Relaxed structures from a DFT study of atomic Rh adsorbed on Al/Rh-terminated RhAl(110) precovered with 3.0 I per nm²

They can include metastable forms and reference structures, such as a clean host or a free molecule. Learned potentials proposed many of the starting structures, and made any amorphous part.

A slab (Al32I3Rh33), relaxed in rev-vdW-DF2 with the first 32 atoms held:
68
Lattice="10.3569 0 0 -3.4523 9.7646 0 0 0 22.5" pbc="T T F"
Rh 0.863 1.221 6
Al 3.452 1.221 6
Rh 6.042 1.221 6
Al 8.631 1.221 6
Al 0 3.662 6
Rh 2.589 3.662 6
Al 5.178 3.662 6
Rh 7.768 3.662 6
Rh -0.863 6.103 6
Al 1.726 6.103 6
Rh 4.315 6.103 6
Al 6.905 6.103 6
Al -1.726 8.544 6
Rh 0.863 8.544 6
Al 3.452 8.544 6
Rh 6.042 8.544 6
Al 0 0 8.114
Rh 2.589 0 8.114
Al 5.178 0 8.114
Rh 7.768 0 8.114
Rh -0.863 2.441 8.114
Al 1.726 2.441 8.114
Rh 4.315 2.441 8.114
Al 6.905 2.441 8.114
Al -1.726 4.882 8.114
Rh 0.863 4.882 8.114
Al 3.452 4.882 8.114
Rh 6.042 4.882 8.114
Rh -2.589 7.324 8.114
Al 0 7.324 8.114
Rh 2.589 7.324 8.114
Al 5.179 7.324 8.114
Rh 0.851 1.227 10.184
Al 3.454 1.224 10.225
Rh 6.049 1.213 10.184
Al 8.627 1.218 10.236
Rh 2.584 3.667 10.184
Rh 7.771 3.669 10.206
Rh -0.86 6.1 10.198
Rh 4.313 6.104 10.189
Rh 0.872 8.531 10.199
Rh 6.037 8.551 10.195
Al 0.014 3.664 10.277
Al 5.181 3.663 10.254
Al 1.724 6.096 10.255
Al 6.907 6.108 10.251
Al -1.733 8.54 10.253
Al 3.441 8.546 10.278
Rh 2.595 0.053 12.227
Rh 4.309 2.421 12.245
Rh 7.754 0.065 12.299
Rh 9.45 2.389 12.281
Rh 0.95 4.859 12.303
Rh 6.047 4.931 12.313
Rh 2.578 7.272 12.317
Rh 7.674 7.345 12.289
Al 5.105 7.378 12.346
Al 1.723 2.444 12.422
Al 6.838 2.486 12.379
Al -1.658 4.799 12.367
Al 3.514 4.835 12.375
Al -0.062 7.425 12.357
Al -3.398 9.741 12.398
Al 1.732 9.761 12.434
Rh -0.85 6.124 14.169
I 8.911 1.015 14.683
I 6.934 6.052 14.769
I 1.705 6.243 14.821

A slab (Al32I3Rh33), relaxed in rev-vdW-DF2 with the first 32 atoms held:
68
Lattice="10.3569 0 0 -3.4523 9.7646 0 0 0 22.5" pbc="T T F"
Rh 0.863 1.221 6
Al 3.452 1.221 6
Rh 6.042 1.221 6
Al 8.631 1.221 6
Al 0 3.662 6
Rh 2.589 3.662 6
Al 5.178 3.662 6
Rh 7.768 3.662 6
Rh -0.863 6.103 6
Al 1.726 6.103 6
Rh 4.315 6.103 6
Al 6.905 6.103 6
Al -1.726 8.544 6
Rh 0.863 8.544 6
Al 3.452 8.544 6
Rh 6.042 8.544 6
Al 0 0 8.114
Rh 2.589 0 8.114
Al 5.178 0 8.114
Rh 7.768 0 8.114
Rh -0.863 2.441 8.114
Al 1.726 2.441 8.114
Rh 4.315 2.441 8.114
Al 6.905 2.441 8.114
Al -1.726 4.882 8.114
Rh 0.863 4.882 8.114
Al 3.452 4.882 8.114
Rh 6.042 4.882 8.114
Rh -2.589 7.324 8.114
Al 0 7.324 8.114
Rh 2.589 7.324 8.114
Al 5.179 7.324 8.114
Rh 0.859 1.218 10.195
Rh 6.028 1.226 10.202
Al 8.628 1.216 10.249
Al -0.003 3.658 10.232
Rh 2.59 3.663 10.183
Al 5.18 3.665 10.235
Rh 7.766 3.663 10.202
Rh -0.873 6.103 10.201
Rh 4.332 6.099 10.18
Rh 0.854 8.548 10.187
Al 3.45 8.539 10.243
Rh 6.05 8.535 10.183
Al 3.45 1.212 10.284
Al 1.743 6.111 10.261
Al 6.896 6.111 10.275
Al -1.724 8.554 10.255
Rh 4.319 9.753 12.242
Rh 2.533 0.009 12.31
Rh -0.815 2.465 12.294
Rh 4.309 2.532 12.288
Rh 0.873 4.793 12.277
Rh 5.988 4.864 12.295
Al 0.027 7.197 12.31
Rh 2.641 7.34 12.269
Rh -2.588 7.381 12.313
Al 10.297 0.04 12.38
Al 5.211 0.086 12.433
Al 1.781 2.4 12.363
Al 6.975 2.401 12.382
Al 8.543 4.936 12.371
Al 3.404 4.952 12.373
Al 5.183 7.321 12.432
Rh 0.775 8.482 14.073
I -0.38 3.934 14.634
I 5.544 3.427 14.663
I -1.802 8.408 14.836
